compound, space group, functional, remark, "E_mix (ref. InAlPSb and InGaPSb, both Cm) [meV atom⁻¹]"
ordered In0.5Al0.25Ga0.25P0.5Sb0.5, "Cm, no. 8", optB86b-vdW, doubtful: it includes the strain energy of another functional's geometry, -6.548